First-principles data

When CoNi2Si6 (P-3m1) (+1.5% equibiaxial strain in (0001)) is calculated with GFN1-xTB (tight binding), the E(ε) − E(0) is 4.160 meV/atom and the mean in-plane stress σ_∥ (positive = tensile) is 2.713 GPa.
When ZrCo6Ge6 (P6/mmm) ([0001], [1-100] shear strain component = +4.5%) is calculated with PET-OMAD-S (machine-learned potential), the E(ε) − E(0) is 6.340 meV/atom and the shear component of the stress tensor is 3.522 GPa.
When ordered Sn0.2Si0.8 (R3m) (-2.4% equibiaxial strain in (0001)) is calculated with SevenNet-0 (machine-learned potential), the E(ε) − E(0) is 10.65 meV/atom and the mean in-plane stress σ_∥ (positive = tensile) is -3.213 GPa.
We ran MACE-MPA-0 (machine-learned potential) on ordered In0.5Al0.5Sb (P-4m2) (-2.25% equibiaxial strain in (001)) and found that its E(ε) − E(0) is 5.904 meV/atom and its mean in-plane stress σ_∥ (positive = tensile) is -1.300 GPa.
We ran PBEsol on Ni2Cu3 (I4/mmm) (uniaxial [110] strain of +2%) and found that its E(ε) − E(0) is 1.496 meV/atom and its applied uniaxial stress (σ > 0 for tension) is 2.333 GPa.
We ran PBEsol on ordered Mg0.5Zn0.5O (Cm) (-1.5% equibiaxial strain in (001)) and found that its E(ε) − E(0) is 3.219 meV/atom and its mean in-plane stress σ_∥ (positive = tensile) is -2.779 GPa.
We ran r2SCAN+D3(BJ) on Se (P3121) (+3% biaxial (0001) strain at constant perpendicular cell length) and found that its E(ε) − E(0) is 1.992 meV/atom and its mean in-plane stress σ_∥ (positive = tensile) is 0.755 GPa.
When Nb2W2Se7Te (Cm) (+3% biaxial strain in the (100) plane, other dimensions held) is calculated with LDA, the E(ε) − E(0) is 23.36 meV/atom and the mean in-plane stress σ_∥ (positive = tensile) is 5.677 GPa.
When Ba2ZrSnO6 (P4/mmm) (-1.5% equibiaxial strain in (100)) is calculated with PET-OMAD-S (machine-learned potential), the E(ε) − E(0) is 6.932 meV/atom and the mean in-plane stress σ_∥ (positive = tensile) is -5.328 GPa.
When ordered PdNiSi0.5Ge1.5 (Pm) (+3.6% biaxial (001) strain at constant perpendicular cell length) is calculated with MACE-MPA-0 (machine-learned potential), the E(ε) − E(0) is 29.09 meV/atom and the mean in-plane stress σ_∥ (positive = tensile) is 7.985 GPa.
When Mn5FeSn2 (Amm2) (+2.4% equibiaxial strain in (010)) is calculated with PET-OMat-S (machine-learned potential), the E(ε) − E(0) is 10.75 meV/atom and the mean in-plane stress σ_∥ (positive = tensile) is 4.883 GPa.
We ran PBEsol on a free-standing 2D crystal of BiSbS3 (-1.5% in-plane uniaxial strain perpendicular to the shortest lattice vector) and found that its E(ε) − E(0) is 1.394 meV/atom and its uniaxial stress (tension positive) is -1.076 N/m.
We ran PET-OMAD-S (machine-learned potential) on GeSi2N4 (Pm) (uniaxial [100] strain of +1.5%) and found that its E(ε) − E(0) is 2.057 meV/atom and its applied uniaxial stress (σ > 0 for tension) is 3.938 GPa.
When ordered Zr0.25Ti0.75N (Pm-3m) (+2% strain along [001], no Poisson relaxation) is calculated with MACE-MPA-0 (machine-learned potential), the E(ε) − E(0) is 5.844 meV/atom and the applied uniaxial stress (σ > 0 for tension) is 8.602 GPa.
We ran MACE-MPA-0 (machine-learned potential) on MnCoPdNi (Pmmm) (+1% equibiaxial strain in (001)) and found that its E(ε) − E(0) is 1.566 meV/atom and its mean in-plane stress σ_∥ (positive = tensile) is 1.915 GPa.
We ran PBE on paraelectric LiNbO3 (+1% biaxial (0001) strain at constant perpendicular cell length) and found that its E(ε) − E(0) is 1.854 meV/atom and its mean in-plane stress σ_∥ (positive = tensile) is 3.183 GPa.